Within r2SCAN on HSE06 geometries, a pair made of a Mn-on-Ga substitution and a B-on-Ga substitution (Mn_Ga–B_Ga) in wurtzite GaN [P63mc] (charge 0, spin 2, about C1 symmetry, nucleus: Ga with 4 N at 1.92 to 1.95 Å, 3.2 Å from the atom with the most spin) (remark: the isotropic part lacks core polarization; in a test radical the isotropic part was over 25% off the all-electron value) is found to have an isotropic ⁶⁹Ga hyperfine coupling a of 15.0 MHz and an axial ⁶⁹Ga hyperfine coupling b (A∥ = a + 2b) of 0.95 MHz. A C atom (in C4H12NO3Si; bonded to 2 H, N and C; one of 2 alike) of the adsorbed product of the step O-SiH2(NEt2)* + O3 → O-SiH(NEt2)(OOOH)* (earlier: SiH2(NEt2)2 binds at O-H and loses NEt2 as HNEt2) on silanol-terminated SiO2 (α-cristobalite, (101) face) with 4.9 single ≡Si–OH sites per nm² (coverage 0.61 per nm²) was studied in r2SCAN ΔSCF on r2SCAN+rVV10 geometries (remark: not checked against measurements; the product may have lower forms), where its core-level C 1s binding-energy shift (relative to C bonded to 2 H, N and C in gaseous SiH2(NEt2)2) equals -0.01 eV, its initial-state part of the C 1s shift (relative to C bonded to 2 H, N and C in gaseous SiH2(NEt2)2) equals 0.62 eV and its final-state (screening) part of the C 1s shift (relative to C bonded to 2 H, N and C in gaseous SiH2(NEt2)2) equals -0.63 eV. Within RPBE + transition-state theory with a kT/h prefactor, a N3≡Ga• dangling bond near the Al2O3/Al0.25Ga0.75N(0001) interface (0.9 Å into the Al0.25Ga0.75N from interface 1, the Ga face, (0001), of Al0.25Ga0.75N against Al2O3, total charge 0, reaction: Ga-H + NH3 → Ga-NH2 + H2) (remark: one path at one site in one model; an end point may not be fully relaxed; not checked against measurements) is found to have a log10 of the zero-point-corrected forward rate per second (at 125 °C) of 3.8, a log10 of the zero-point-corrected forward rate per second (at 400 °C) of 7.7, a log10 of the zero-point-corrected reverse rate per second (at 125 °C) of 4.2 and a log10 of the zero-point-corrected reverse rate per second (at 400 °C) of 8.0. Within ωB97X-D3(BJ), an intermediate of the gas-phase ligand exchange Ti(CH3)3I + Al(CH3)3 → Ti(CH3)4 + Al(CH3)2I (singlet, with both the old and the new bonds, off the path) is found to have a Al-I distance (bond that the reaction forms) of 2.62 Å and a Al-I Mayer bond order (bond that the reaction forms) of 0.59. Within r2SCAN+rVV10//rev-vdW-DF2, Ir(CH2CHCH2)(CO)3 adsorbed on Ir(211) with a precoverage of 2.2 CH2CHCH2 nm⁻² (1.82 nm² cell) (remark: the same calculation in rev-vdW-DF2 missed its lab check on clean surfaces; it may split as it lands) is found to have an adsorption energy (negative if bound) of -3.95 eV. Within r2SCAN on HSE06 geometries, a pair made of an Y-on-Al substitution and a C-on-O substitution (Y_Al–C_O) in corundum (Al2O3) (charge +3, spin 1/2, about C1 symmetry, nucleus: Y with 9 O at 2.01 to 3.01 Å and 1 C at 2.31 Å, part of the defect, 2.31 Å from the atom with the most spin) (remark: the isotropic part lacks core polarization) is found to have an isotropic ⁸⁹Y hyperfine coupling a of -13.4 MHz and an axial ⁸⁹Y hyperfine coupling b (A∥ = a + 2b) of -2.73 MHz. Within r2SCAN+rVV10, cubic rocksalt (B1) AlN with zinc and tin substituting 12.5% and 12.5% of the cations, respectively (stress-free, one quasi-random Al36Zn6Sn6N48 cell) is found to have a volume per cation site of 17.93 Å³. O trapped at a vacancy of V in VSi2 [P6222] was studied in DFT (r2SCAN) (remark: not checked against measurements), where its log10 of the vacancies per host atom needed to trap half of the O (100 °C) equals -25.5, its log10 of the vacancies per host atom needed to trap half of the O (400 °C) equals -14.4 and its log10 of the vacancies per host atom needed to trap half of the O (800 °C) equals -9.2. A Zn atom (bonded to 3 O and 1 H; to 4 O without the defect; 1.85 Å from the defect) at an O vacancy holding one H (charge +1; as H on metal; the missing O was bonded to 1 In and 2 Zn; nearest metals Zn at 1.8 Å, Zn at 1.9 Å, In at 2.0 Å, In at 3.2 Å and In at 3.7 Å) in amorphous In-Zn oxide (In:Zn = 5:1) was studied in DFT (r2SCAN) (remark: such values missed their lab check; a learned potential made the glass), where its quadrupole coupling C_Q of ⁶⁷Zn equals 31.5 MHz and its field-gradient asymmetry η equals 0.50. Within PBE0-D3(BJ)/SMD//B3LYP-D4, hydrolytic Si–O scission aided by NH3(aq) in the Si(CH3)2(OH)-OSi(OH)3 cluster representing a low-k SiCOH dielectric (3 further explicit waters, etchant at 1 mol/L, associative path) (remark: this method missed its lab check; the change with temperature is unreliable) is found to have a log10 of the Eyring rate per bond in s⁻¹ (80 °C, 1 mol/L of etchant) of -2.1. the reaction Al(CH3CH(CH2)CH3)3* → Al(CH3CH(CH2)CH3)2* + CH3CH(CH2)CH3* on Al-terminated RuAl(100) precovered with 1.2 dmbd per nm² (1.61 nm² cell, dmbd: 2,3-dimethylbutadiene) was studied in harmonic transition-state theory on RPBE//rev-vdW-DF2 (remark: any barrier to entering the layer is left out; may be too fast, as any rise to the separated fragments isn't counted), where its log10 of the reaction probability per collision from the gas (300 °C, if the layer doesn't block it) equals -30.6. Within RPBE at r2SCAN's lattice, a pair made of a N-on-O substitution and a Hf-on-In substitution (N_O–Hf_In) in bixbyite In2O3 (charge 0, C1 symmetry) is found to have a bond length N-Hf (at the defect) of 2.069 Å. The 48 In atoms in amorphous In-Zn mixed oxide with a molar In-to-Zn ratio of 2:1 (defect-free, quenched sample 7) was studied in DFT (r2SCAN) (remark: not checked against measurements; a learned potential made the glass), where its standard deviation over atoms of the initial-state In 1s shift equals 0.26 eV, its lowest initial-state In 1s binding-energy shift (relative to their mean) equals -0.56 eV and its highest initial-state In 1s binding-energy shift (relative to their mean) equals 0.75 eV. Within rev-vdW-DF2//r2SCAN+rVV10, the MoF6/MgO(100) adsorption system with a bare substrate (coverage 0.71 per nm², intact) (remark: not checked against measurements; a bond of the surface opens) is found to have an adsorption energy (negative if bound) of -1.86 eV. The etch step (*Ge)2(*GeH)Ge(SH) + H2O(g) → (*Ge)(*GeH)Ge(OH)(SH) + *GeH (H2O breaking the Ge-Ge back bond) on SH,H-co-terminated Ge(100)-(2×1), one SH and one H per dimer, with same-side placement of every SH in the row (at a site where one Ge atom starts bonded to S at 2.26, Ge at 2.45, Ge at 2.46, Ge at 2.50 Å, 1.28 nm² cell) was studied in transition-state theory on r2SCAN+rVV10 (remark: this method missed its lab check on barriers), where its log10 of the rate of crossing the barrier in s⁻¹ (from the gas at 1 Torr, per free site, 25 °C) equals -18.5, its log10 of the rate of crossing the barrier in s⁻¹ (from the gas at 1 Torr, per free site, 250 °C) equals -9.8, its log10 of the rate of crossing the barrier in s⁻¹ (from the gas at 1 Torr, per free site, 600 °C) equals -5.0, its log10 of the rate constant of crossing the barrier in s⁻¹ (from the adsorbed state, 25 °C) equals -15.2, its log10 of the rate constant of crossing the barrier in s⁻¹ (from the adsorbed state, 250 °C) equals -3.6 and its log10 of the rate constant of crossing the barrier in s⁻¹ (from the adsorbed state, 600 °C) equals 2.6. An O atom (in CO2; bonded to C) of reacted CO2 (inserted into a surface Si-Si bond) on Si(100)-(2×1) slab with one NH2 at the same end of every dimer in a row and one H at the opposite end (coverage 0.85 per nm²) was studied in HSE06 ΔSCF on r2SCAN+rVV10 geometries (remark: other products may be lower; less sure, as electrons probably drifted into a level that the hole pulls down), where its core-level O 1s binding energy (from the vacuum level of the adsorbate-free surface, calibrated to one measured line) equals 535.28 eV.